First-principles data

HSE06 run on monoclinic hafnia (space group #14), substitutional tungsten impurity at the hafnium site, N↑ − N↓ equivalent to 1 μB at q = +1 and 2 μB at q = 0 (remark: such values missed their lab check) finished: emission width at 0 K (electron capture at charge +1) = 0.55 eV